Computed values

hydroxylated monoclinic ZrO2(001), with 7.5 bridging OH per nm², surface Zr atom (bonded to 6 O, and to N of the adsorbate; 1.0 Å below the adsorbate-free surface's top heavy atom) beside the adsorbed product of the step O-H* + Zr(NEtMe)4 → O-Zr(NEtMe)3* + HNEtMe, coverage 0.93 per nm² / PBEsol ΔSCF on r²SCAN+rVV10 geometries (remark: its lab check passed, but had no case like this; the product may have lower forms; less sure for a transition metal in a compound) / Zr 3d5/2 binding energy shift relative to the substrate peak: -0.08 eV